| formula | case | method | remark | result |
|---|---|---|---|---|
| 4H-silicon carbide | substitutional Cd impurity at the Si site, 2b site, CN = 4 (C), d_avg = 1.89 Å | HSE06 | - | distance from the Cd atom to its nearest neighbour, C (charge +1) 2.17 Å; displacement of the Cd atom from the lattice site (charge +1) 0.01 Å; distance from the Cd atom to its nearest neighbour, C (charge 0) 2.10 Å; displacement of the Cd atom from the lattice site (charge 0) 0.04 Å; distance from the Cd atom to its nearest neighbour, C (charge -1) 2.13 Å; displacement of the Cd atom from the lattice site (charge -1) 0.04 Å |
| interstitial hydrogen in amorphous indium gallium zinc oxide (In:Ga:Zn = 5:1:3) | Zn–H–In bridge in charge state -1, Zn–H 1.71 Å, H–In 1.90 Å, min. H···O separation 2.58 Å | r2SCAN | a learned potential made the glass; this method's wavenumbers just missed their lab check | highest harmonic wavenumber of H 1418 cm-1; Bader charge of H -0.43 e |
| dissociative ionization of gaseous PHBr2 into PBr2 + H⁺ + 2 e⁻ by electron impact | - | ωB97M-V//ωB97X-D3(BJ) | not checked against measurements | thermochemical threshold energy at 0 K 16.52 eV |
| F2 adsorbed on F-terminated Si(100)-(2×1) with one F per dimer atom | molecular adsorption, coverage 0.85 nm⁻² | HSE06-D3//r²SCAN+rVV10 | not checked against measurements; at best metastable, as a reacted form is lower in r2SCAN+rVV10 | adsorption energy (negative if bound) -0.03 eV |
| amorphous TiO2 with 4.1 OH per nm² | reaction C4H9S* + H2 → BuSH + H* at a full inhibitor layer of butanethiol (bound by BuSH + OH* → C4H9S* + H2O; 2.7 per nm²), 1.46 nm² cell, gas at 10 Pa | transition-state theory on ωB97M-V//r²SCAN+rVV10 | r2SCAN+rVV10 missed its lab check on layers' densities and losses; one patch of a glass that a learned potential made; the loss may only thin the layer | log10 of the net rate per site in s⁻¹, ignoring competing reactions (150 °C) -11.3; log10 of the net rate per site in s⁻¹, ignoring competing reactions (250 °C) -7.7; log10 of the net rate per site in s⁻¹, ignoring competing reactions (350 °C) -5.5; log10 of the net rate per site in s⁻¹, ignoring competing reactions (450 °C) -4.2 |
| gaseous Se(SiMe3) | name: (trimethylsilyl)selenium | ωB97X-D3(BJ) | - | Se-Si distance 2.281 Å |
| adsorbed NH on the Al/Ni-terminated (110) surface of NiAl | cell cross-section 0.94 nm^2 | RPBE//rev-vdW-DF2 | not checked against measurements; the surface itself rearranges; at best metastable in rev-vdW-DF2 | mean formation energy per adsorbate (13.8 per nm², against NH3(g) and H2(g)) 0.67 eV |
| amorphous In-Ga oxide (In:Ga = 3:1) | Ga atom (neighbours O at 1.81, 1.83 and 1.89 Å; nearest metal In at 2.97 Å; 1.86 Å from the defect) with the most spin in its sphere at an O vacancy (charge +1; the missing O was bonded to 3 In and 1 Ga; nearest metals Ga at 1.9 Å, In at 2.1 Å, In at 2.4 Å, In at 2.5 Å and In at 3.7 Å) | HSE06 on r²SCAN geometries | not checked against measurements; a learned potential made the glass; this method's Ga and In couplings were 30 to 70% too small in two measured radicals; the isotropic part lacks core polarization; this form is never the stable one in HSE06 | isotropic ⁶⁹Ga hyperfine coupling 977 MHz; principal ⁶⁹Ga hyperfine value (smallest in size) 924 MHz; principal ⁶⁹Ga hyperfine value (middle in size) 927 MHz; principal ⁶⁹Ga hyperfine value (largest in size) 1081 MHz |